{"compound": "HgZnSnTe4", "space_group": "P-421m", "system": "temperature: 300, mass of: Hg, mass: 111.0", "method": "Boltzmann equation in PET-MAD, on a structure that the potential relaxed and DFT didn't, with Hg's mass set to 111", "share of the lattice thermal conductivity that is tunnelling between modes at 300 K by the Boltzmann equation in a learned potential, with one element's mass changed [%]": 3.65, "share of the heat-carrying phonons' scattering that is by four-phonon collisions at 300 K by the Boltzmann equation in a learned potential, with one element's mass changed [%]": 15.4, "free path beyond which half of the heat is carried at 300 K by the Boltzmann equation in a learned potential, with one element's mass changed [nm]": 65.1, "lattice thermal conductivity along a at 300 K by the Boltzmann equation in a learned potential, with one element's mass changed [W/(m K)]": 1.56, "lattice thermal conductivity along b at 300 K by the Boltzmann equation in a learned potential, with one element's mass changed [W/(m K)]": 1.56, "lattice thermal conductivity along c at 300 K by the Boltzmann equation in a learned potential, with one element's mass changed [W/(m K)]": 1.72}